At the RPBE//rev-vdW-DF2 level, bond scission in adsorbed CH2CHCH2 yielding CH2CHCH* + H* on the Ni/Si termination of NiSi(010) (Miller indices for b < a < c) (remark: not checked against measurements) shows a ΔrE for separately adsorbed species of 0.17 eV.

At the RPBE//rev-vdW-DF2 level, the reaction HI* → H* + I* on Si-terminated Mo5Si3(110) (remark: not checked against measurements) shows a ΔrE for separately adsorbed species of -1.98 eV.

At the RPBE//rev-vdW-DF2 level, SiCl3CH3* dissociation to SiCl2CH3* and Cl* on Mo/Si-terminated t-MoSi2(110) (remark: not checked against measurements) shows a ΔrE for separately adsorbed species of -0.38 eV.

At the RPBE//r²SCAN+rVV10 level, the etch step *AlCl + HCl(g) → *AlCl-Cl + H (on 1 Cl) (HCl splitting its H-Cl bond; once the site has reacted with 1 HCl) on clean amorphous Al2O3 surface (Al site with starting neighbours O 1.71 Å, O 1.79 Å, O 1.82 Å, Cl 2.11 Å, cell area 1.11 nm²) (remark: not checked against measurements; one patch of a glass that a learned potential made; other bonds change too; the product isn't quite the equation's) shows a ΔE_rxn from isolated reactants to product of -0.11 eV.

According to HSE06-D3(BJ)//r²SCAN+rVV10, the ligand transfer O* + NbCl5 → O-NbCl4* + Cl*, which hands Cl to a top Y atom (originally bonded to 5 O) on clean Y2O3(111), bixbyite (D5_3) structure (in-plane supercell area: 1.94 nm2) (remark: not checked against measurements; the ligand ends on another atom) has a reaction energy referenced to the separated reactants of -4.66 eV and a reaction energy relative to the separated reactants, at the most favorable site found of -5.26 eV.

At the r²SCAN+rVV10//rev-vdW-DF2 level, the reaction of adsorbed SiN(CH3)2 with adsorbed H to give adsorbed HN(CH3)2 and adsorbed Si on the (110) surface of CoSi2 terminated by both Co and Si (remark: not checked against measurements) shows a ΔrE for separately adsorbed species of 0.50 eV.

At the rev-vdW-DF2 level, the reaction Rh(acac)3* → Rh(CH3C(O)CC(CH3)O)(acac)2* + H* on Al/Rh-terminated RhAl(110) (acac: acetylacetonate) (remark: this method puts whole depositions too far uphill; the surface itself rearranges; close to its periodic image, so may depend on the cell's size) shows a ΔrE for separately adsorbed species of -1.89 eV.

According to r²SCAN+rVV10, the reaction Ca-O + NH3 → Ca-NH2 + H-O of one molecule with one Ca-O bond in CaMgSi2O6 in the amorphous state (minimum from a search over such bonds) (remark: this method missed its lab check on reaction energies; a learned potential made the glass; the search is unsure in glasses with a metal; the attacked bond doesn't fully break) has a reaction energy relative to the gas-phase molecule and the pristine glass (negative = exothermic) of 0.41 eV.

At the rev-vdW-DF2 level, the reaction N2H4* → 2 NH2* on Ir(211) precovered with 12.8 F per nm² (1.09 nm² cell) (remark: not checked against measurements; the layer rearranges into a higher form than its reference, and a lower one may exist) shows a ΔrE for separately adsorbed species of 0.02 eV.

At the r²SCAN+rVV10//rev-vdW-DF2 level, the elementary step cyclo[C(CH3)(O)CHCHCHCH]* → (MeCp)* + O* on (100)-oriented Rh (remark: not checked against measurements) shows a ΔrE for separately adsorbed species of -0.79 eV.

According to RPBE//rev-vdW-DF2, the reaction ScI3* + SiH3* → ScI2* + SiH3I* on Sc/Si-terminated ScSi(010) (axes c < a < b) (remark: this method puts whole depositions too far uphill; a pose with a barely broken bond is lower) has a ΔrE for separately adsorbed species of 1.65 eV.

At the RPBE//r²SCAN+rVV10 level, the reaction In(CH3)3(g) + NH2* → NH(In(CH3)2)* + CH4(g) (exchange with a surface group; the two bonds swap partners) at a surface In atom on otherwise bare InN(10-10) (H on an adjacent N, 1.61 nm² surface cell) (remark: not checked against measurements; other bonds change too; the surface rearranged as it relaxed) shows a reaction energy from separated reactants to separated products of -0.89 eV, an E(adsorbed products) − E(separated reactants), before desorption of -0.79 eV and an energy required to desorb the gaseous product of -0.10 eV.

At the RPBE//rev-vdW-DF2 level, the reaction CH2N(CH2)CH2CH2N* → CH2CH2N(CH2)CH2* + N* on Al-terminated Ni2Al3(10-11) (remark: not checked against measurements) shows a ΔrE for separately adsorbed species of -0.81 eV.

At the r²SCAN+rVV10 level, the reaction Hf-O + H2 → Hf-H + H-O of one molecule with one Hf-O bond in La2Hf2O7 in the amorphous state (at one 1.98 Å bond between the attacked Hf (bonded to 6 O) and the leaving O (bonded to 1 Hf and 2 La, at 106° and 128° to the bond), selected for its low transition state) (remark: this method missed its lab check on reaction energies; a learned potential made the glass; other bonds change too; the search is unsure in glasses with a metal; the attacked bond doesn't fully break; the energy may include a settling of the glass) shows a reaction energy relative to the gas-phase molecule and the pristine glass (negative = exothermic) of 0.53 eV.

According to ωB97M-V//r²SCAN+rVV10, the ligand transfer O* + TiF4 → O-TiF3* + F*, which hands F to a top Ga atom (originally bonded to 3 O) on clean β-Ga2O3(010) (in-plane supercell area: 1.37 nm2) (remark: not checked against measurements; includes a rearrangement of the surface; other bonds change too; the surface is metastable, as it has a lower form) has a reaction energy relative to the separated reactants, at the most favorable site found of -3.94 eV.

According to optB88-vdW//rev-vdW-DF2, AlClI2* → AlClI* + I* on D0₂₃-ZrAl3(110), Al-terminated (remark: this method puts whole depositions too far uphill) has a ΔrE for separately adsorbed species of -0.14 eV.